DFT results

RhSi64 in P-43m by r2SCAN meta-GGA -> average net Bader charge per Rh atom -0.53 e, average net Bader charge per Si atom 0.01 e
Zr2Pt9Sn in No. 123 by r2SCAN meta-GGA -> average net Bader charge per Zr atom 1.97 e, average net Bader charge per Pt atom -0.57 e, average net Bader charge per Sn atom 1.18 e
Ba5In2Bi6 in Pbam by r²SCAN+rVV10 -> average net Bader charge per Ba atom 1.27 e, average net Bader charge per In atom 0.19 e, average net Bader charge per Bi atom -1.13 e
Na2Eu2Ti3O10 in No. 139 by r2SCAN meta-GGA -> average net Bader charge per Na atom 0.89 e, average net Bader charge per Eu atom 2.06 e, average net Bader charge per Ti atom 2.31 e, average net Bader charge per O atom -1.28 e
Ba2In3Ge in No. 8 by r2SCAN meta-GGA -> average net Bader charge per Ba atom 1.18 e, average net Bader charge per In atom -0.45 e, average net Bader charge per Ge atom -1.02 e
Zr6SnBi in No. 38 by r2SCAN meta-GGA -> average net Bader charge per Zr atom 0.52 e, average net Bader charge per Sn atom -1.61 e, average net Bader charge per Bi atom -1.50 e
Na7O2At3 in No. 139 by r2SCAN meta-GGA -> average net Bader charge per Na atom 0.84 e, average net Bader charge per O atom -1.62 e, average net Bader charge per At atom -0.88 e
La12Ni5Sn in No. 71 by r2SCAN meta-GGA -> average net Bader charge per La atom 0.79 e, average net Bader charge per Ni atom -1.51 e, average net Bader charge per Sn atom -1.95 e
HfCo3Si2 in No. 191 by r2SCAN meta-GGA -> average net Bader charge per Hf atom 1.82 e, average net Bader charge per Co atom -0.70 e, average net Bader charge per Si atom 0.14 e
Yb2SiO4(CO3) in P-1 by r2SCAN meta-GGA -> average net Bader charge per Yb atom 2.25 e, average net Bader charge per Si atom 3.31 e, average net Bader charge per C atom 2.41 e, average net Bader charge per O atom -1.46 e
Zr6Tl2H in Fm-3m by r2SCAN meta-GGA -> average net Bader charge per Zr atom 0.70 e, average net Bader charge per Tl atom -1.68 e, average net Bader charge per H atom -0.81 e
La10Sn4O3 in I4/mmm by r2SCAN meta-GGA -> average net Bader charge per La atom 1.22 e, average net Bader charge per Sn atom -1.95 e, average net Bader charge per O atom -1.47 e
Cs4MnF6 in No. 167 by r²SCAN+U -> average net Bader charge per Cs atom 0.90 e, average net Bader charge per Mn atom 1.62 e, average net Bader charge per F atom -0.87 e
YBeF5 in C2/c by r2SCAN meta-GGA -> average net Bader charge per Y atom 2.44 e, average net Bader charge per Be atom 1.79 e, average net Bader charge per F atom -0.84 e
Sc2IrPd3Si4 in No. 115 by r2SCAN meta-GGA -> average net Bader charge per Sc atom 1.65 e, average net Bader charge per Ir atom -1.65 e, average net Bader charge per Pd atom -1.27 e, average net Bader charge per Si atom 0.54 e
EuSiF6 in R-3m by r2SCAN meta-GGA -> average net Bader charge per Eu atom 1.77 e, average net Bader charge per Si atom 3.42 e, average net Bader charge per F atom -0.86 e
Mn3Ru in Immm by r2SCAN meta-GGA -> average net Bader charge per Mn atom 0.35 e, average net Bader charge per Ru atom -1.04 e
PdSnI4 in No. 15 by r²SCAN+rVV10 -> average net Bader charge per Pd atom 0.16 e, average net Bader charge per Sn atom 0.97 e, average net Bader charge per I atom -0.28 e
FeCo4 in No. 12 by r2SCAN meta-GGA -> average net Bader charge per Fe atom 0.20 e, average net Bader charge per Co atom -0.05 e
AgCuTiTe3 in No. 12 by r²SCAN+rVV10 -> average net Bader charge per Ag atom 0.03 e, average net Bader charge per Cu atom 0.14 e, average net Bader charge per Ti atom 1.49 e, average net Bader charge per Te atom -0.55 e
SrVP in No. 129 by r²SCAN+rVV10 -> average net Bader charge per Sr atom 1.01 e, average net Bader charge per V atom 0.87 e, average net Bader charge per P atom -1.88 e
V6MoRh5 in P2/m by r2SCAN meta-GGA -> average net Bader charge per V atom 1.03 e, average net Bader charge per Mo atom -0.28 e, average net Bader charge per Rh atom -1.18 e
C11H8N4 in No. 11 by r²SCAN+rVV10 -> average net Bader charge per C atom 0.42 e, average net Bader charge per H atom 0.07 e, average net Bader charge per N atom -1.30 e
PdPt2AuO6 in Cmmm by r2SCAN meta-GGA -> average net Bader charge per Pd atom 0.97 e, average net Bader charge per Pt atom 1.62 e, average net Bader charge per Au atom 0.95 e, average net Bader charge per O atom -0.86 e
Co2IrSi in F-43m by r2SCAN meta-GGA -> average net Bader charge per Co atom 0.26 e, average net Bader charge per Ir atom -1.41 e, average net Bader charge per Si atom 0.88 e
ScRh6SiP3 in No. 174 by r2SCAN meta-GGA -> average net Bader charge per Sc atom 1.71 e, average net Bader charge per Rh atom -0.32 e, average net Bader charge per Si atom 0.78 e, average net Bader charge per P atom -0.18 e
Y5Ir2 in C2/c by r2SCAN meta-GGA -> average net Bader charge per Y atom 1.27 e, average net Bader charge per Ir atom -3.18 e
Sc4Ir2CuZn in No. 166 by r2SCAN meta-GGA -> average net Bader charge per Sc atom 1.57 e, average net Bader charge per Ir atom -2.37 e, average net Bader charge per Cu atom -0.87 e, average net Bader charge per Zn atom -0.68 e
Ba4Y2Fe2O11 in Pmc21 by r²SCAN+U -> average net Bader charge per Ba atom 1.57 e, average net Bader charge per Y atom 2.19 e, average net Bader charge per Fe atom 1.85 e, average net Bader charge per O atom -1.30 e
CsRu(PO4)2 in No. 147 by r2SCAN meta-GGA -> average net Bader charge per Cs atom 0.93 e, average net Bader charge per Ru atom 2.29 e, average net Bader charge per P atom 3.87 e, average net Bader charge per O atom -1.37 e
SrLa4Si3O13 in No. 173 by r2SCAN meta-GGA -> average net Bader charge per Sr atom 1.65 e, average net Bader charge per La atom 2.23 e, average net Bader charge per Si atom 3.30 e, average net Bader charge per O atom -1.57 e
Ta2NbMo8 in No. 12 by r2SCAN meta-GGA -> average net Bader charge per Ta atom 0.47 e, average net Bader charge per Nb atom 0.65 e, average net Bader charge per Mo atom -0.20 e